Calculated properties

According to rev-vdW-DF2, N at a subsurface interstitial site of Ir(100) (1.7 N atoms/nm², most stable site 2.15 to 4.3 Å deep) (remark: the real surface reconstructs, unlike this one) has a maximal displacement magnitude among host atoms of 0.31 Å and a host-lattice strain energy of 1.84 eV.

According to rev-vdW-DF2, the transition state for F penetration into the Si-terminated CoSi2(111) surface (the most weakly bound atom of an adsorbed layer of 10.1 F atoms/nm² (5 per cell), with the others left on the surface, between its most stable site up to 2.58 Å deep and that 2.58 to 5.16 Å deep) has a Δr_max of the host atoms (due to all F in the cell) of 1.25 Å and a host-lattice strain energy per cell due to all F atoms of 3.87 eV.

According to rev-vdW-DF2, the transition state for diffusion of H into the Rh(111) surface (the most weakly bound atom of an adsorbed layer of 14.2 H atoms/nm² (8 per cell), with the others left on the surface, between its most stable site up to 2.15 Å deep and that 2.15 to 4.3 Å deep) has a Δr_max of the host atoms (due to all H in the cell) of 0.12 Å and a host-lattice strain energy per cell due to all H atoms of 0.46 eV.

According to rev-vdW-DF2, subsurface F_i beneath Al/Sc-terminated Al3Sc(111) (1.1 F atoms/nm², most stable site up to 2.15 Å deep) has a maximal displacement magnitude among host atoms of 0.66 Å and a host-lattice strain energy of 0.66 eV.

According to rev-vdW-DF2, the saddle-point configuration for an inward H hop at the Cu(110) surface (1.8 H atoms/nm², between its most stable site up to 2.15 Å deep and that 2.15 to 4.3 Å deep) has a maximal displacement magnitude among host atoms of 0.17 Å and a host-lattice strain energy of 0.21 eV.

According to rev-vdW-DF2, an adsorbed Cl atom on the Ru(0001) surface (1.7 Cl atoms/nm², most stable site) has a maximal displacement magnitude among host atoms of 0.03 Å and a host-lattice strain energy of 0.03 eV.

According to rev-vdW-DF2, interstitial hydrogen beneath the stepped Mo(321) surface (the most weakly bound atom of an adsorbed layer of 14.4 H atoms/nm² (8 per cell), with the others left on the surface, most stable site 2.15 to 4.3 Å deep) has a Δr_max of the host atoms (due to all H in the cell) of 0.23 Å and a host-lattice strain energy per cell due to all H atoms of 0.53 eV.

According to rev-vdW-DF2, the atomic H adsorbate on the NiAl (110) facet terminated by both Al and Ni (1.4 H atoms/nm², most stable site) has a maximal displacement magnitude among host atoms of 0.08 Å and a host-lattice strain energy of 0.06 eV.

According to rev-vdW-DF2, subsurface boron occupying an interstitial position in Al-terminated Al3Ta(110) (1.4 B atoms/nm², most stable site 2.15 to 5 Å deep) has a maximal displacement magnitude among host atoms of 0.29 Å and a host-lattice strain energy of 0.73 eV.

According to rev-vdW-DF2, atomic O on the Al-terminated θ-CuAl2(001) surface (the most weakly bound atom of an adsorbed layer of 9.6 O atoms/nm² (7 per cell), with the others left on the surface, most stable site) (remark: the layer reconstructs the surface, and other reconstructions may be lower) has a Δr_max of the host atoms (due to all O in the cell) of 1.48 Å and a host-lattice strain energy per cell due to all O atoms of 3.49 eV.

At the rev-vdW-DF2 level, subsurface hydrogen occupying an interstitial position in Al-terminated RuAl(100) (1.4 H atoms/nm², most stable site 2.15 to 4.3 Å deep) shows a maximal displacement magnitude among host atoms of 0.13 Å and a host-lattice strain energy of 0.19 eV.